Task: estimate the r2SCAN+rVV10 result for a neutral Pb vacancy in Pb₅Bi₄ (C2/m, monoclinic).
Answer: ΔM_tot per vacancy 0.00 μ_B

Task: estimate the r2SCAN+rVV10 result for Rb₂KGdI₆(201̄) surface (C2, monoclinic) (remark: perhaps lowered by a distortion).
Answer: specific surface energy 0.21 J/m²

Q: What does HSE06+D3 give for a neutral O vacancy in LiAgV₂O₄F₄ (P2/c, monoclinic)?
A: The ΔM_tot per vacancy is 2 μ_B.

Q: What does r2SCAN+rVV10 give for YScO3 (Pnma)?
A: The net spin moment is 0.00 Bohr magnetons per atom.

Task: estimate the r2SCAN result for NbH (Cccm, orthorhombic).
Answer: computed band gap 0.00 eV

Q: What does r2SCAN+rVV10 give for Rb₄ZrTe₄ (P4₂/nmc, tetragonal)?
A: The density ρ is 3.83 g/cm³, the ΔE vs. competing phases is -22 meV/atom and the atomisation energy per atom is 3.38 eV/atom.

Q: What does HSE06 with spin-orbit coupling where it matters, at 300 K give for MgAl₂GeN₄ (Pc, monoclinic)?
A: The electron density-of-states effective mass (HSE06) is 0.30 m_e.

Q: What does rev-vdW-DF2 give for 2H-MoSe₂ (P6₃/mmc, hexagonal)?
A: The net spin moment is 0.00 Bohr magnetons per atom.